Computed values

According to r2SCAN+rVV10, potassium lithium lead bromide (K2LiPbBr5) in Cmc2_1 has an average partial charge on potassium by Bader partitioning of 0.85 e, an average partial charge on lithium by Bader partitioning of 0.90 e, an average partial charge on lead by Bader partitioning of 1.18 e and an average partial charge on bromine by Bader partitioning of -0.76 e.
At the r2SCAN level, scandium iridium germanide (ScIrGe2) in Immm shows an average partial charge on scandium by Bader partitioning of 1.63 e, an average partial charge on iridium by Bader partitioning of -1.46 e and an average partial charge on germanium by Bader partitioning of -0.09 e.
According to r2SCAN, Zr3PS3 in I4_132 has an average partial charge on zirconium by Bader partitioning of 1.89 e, an average partial charge on phosphorus by Bader partitioning of -1.94 e and an average partial charge on sulfur by Bader partitioning of -1.24 e.
At the r2SCAN+rVV10 level, BaGe2Br6 in C2/m shows an average partial charge on barium by Bader partitioning of 1.58 e, an average partial charge on germanium by Bader partitioning of 0.99 e and an average partial charge on bromine by Bader partitioning of -0.59 e.